DFT results

* otherwise Cl-covered Si(001)-2×1, band of the bend of SeH bonded to Si (one mode per cell) at the reacting site after the step H2Se(g) → SeH* + H* (at the two atoms of one dimer (bare Si and bare Si)), 2.4 nm² cell: PBEsol (remark: not checked against measurements; the product may have lower forms) infrared intensity (per cell, field normal to the surface) 0.0 km/mol
* (101) surface of α-cristobalite SiO2 with 4.9 Q³ silanols/nm², band of the O-H stretch of OH bonded to Si (one mode per cell) at the reacting site after the step O-H* + SiH3(NiPr2) → O-SiH3* + HNiPr2, cell area 1.6 nm²: rev-vdW-DF2 (remark: not checked against measurements; the product may have lower forms) infrared intensity (per cell, field normal to the surface) 24 km/mol